DFT results

compound  case  theory  remark  Arrhenius E_des for intact molecular desorption at 250 °C [eV]  base-10 logarithm of the rate constant for desorption of the intact molecule in s⁻¹ at 150 °C  base-10 logarithm of the rate constant for desorption of the intact molecule in s⁻¹ at 250 °C  base-10 logarithm of the rate constant for desorption of the intact molecule in s⁻¹ at 350 °C  base-10 logarithm of the rate constant for desorption of the intact molecule in s⁻¹ at 450 °C
amorphous SiO₂ with 4.1 OH/nm²  diethyl disulfide adsorbed, 1.45 nm² cell  transition-state theory on optB88-vdW//r2SCAN+rVV10  not checked against measurements; one patch of a glass that a learned potential made; the slab has a lower form  1.17  3.0  5.7  7.5  8.7